## CuAu-I Ga0.5Al0.5As, Mg_{Ga}
DFT-HSE06 results
trap level E_t − E_v (0/−): 0.04 eV
trap depth E_c − E_t (0/−): 1.80 eV

## 4H-silicon carbide, Al_{Si}–Mg_{Si}
DFT-HSE06 results
remark: at or just beyond a band edge in HSE06
trap level E_t − E_v (+/0): -0.09 eV
trap depth E_c − E_t (+/0): 3.23 eV